DFT results

r2SCAN+D4 predicts that AgCuSb2S4 (P21/m) has a shear modulus G of 21 GPa and an elastic modulus (E) of 55 GPa.

optB86b-vdW gives CsMg4SbTe3 (P-3m1) a formation energy per atom of -0.80 eV atom⁻¹.

r²SCAN gives MnCoPtGe (#216) a formation energy per atom of -0.36 eV atom⁻¹.

the study of doping limits (r2SCAN+rVV10, against HSE06's band edges) gives TlPO4 (#141) a VBM-referenced Fermi energy at the hole-doping limit of 0.74 eV and an E_C − E_F at the n-type doping limit of -0.30 eV.

GGA-PBEsol predicts that Ga5Al3TiO14 (#1) has a cell volume per atom of 9.4 Å^3/atom.

r2SCAN+rVV10 predicts that YFe2 (#164) has a site magnetic moment (max.) of 2.64 Bohr magnetons, a magnetization of 0.95 T, an absolute value of the spin polarization at E_F of 46 % and an E(lowest non-FM order) − E(FM) of 73 meV per magnetic atom. In the lab, YFe2 (Fd-3m) shows a saturation moment per atom of 0.97 μB. In the lab, YFe2 (MgCu2 type, Fd-3m) shows an ordered moment of 1.77 μB (for Fe).

r²SCAN gives the (011) surface plane of AgCuZnSiS4 (#7) a surface energy of 0.36 J m-2.

r2SCAN+rVV10 predicts that La4Ni3IrAl4 (#6) has a shear modulus G of 33 GPa and an elastic modulus (E) of 89 GPa.

r²SCAN gives the (001) surface plane of CoNi3Ge4 (#6) an adsorption energy of intact H2 (r²SCAN) of -0.14 eV.

r²SCAN predicts that V_N (q = 0) in Sr2PaN3 (#12) has a vacancy-induced change in total magnetic moment of 0.00 Bohr magnetons.

HSE predicts that Zr3N2F6 (P-62m) has a formation energy per atom of -3.14 eV atom⁻¹.

r²SCAN predicts that CsTaAs2 (#15) has a bulk elastic modulus of 14 GPa.

r2SCAN+rVV10 predicts that LiGaTe2 (#115) has a bulk elastic modulus of 34 GPa.

r²SCAN gives TiCrC2 (#166) (remark: the magnetic order is undecided) a total magnetic moment per atom of 0.45 μB per atom.

r²SCAN predicts that the (100) surface plane of ordered Ga0.25Al0.75As (#215) (remark: on (100), with the saddle 0.61 eV below the gas) has a NH3 dissociation barrier starting from the gas-phase molecule at the r2SCAN level of 0.00 eV.

r²SCAN gives Cu3P (#220) a formation energy per atom of -0.08 eV atom⁻¹. As measured, Cu3P (P63cm) has a formation enthalpy of -36.2 kcal/mol (298 K).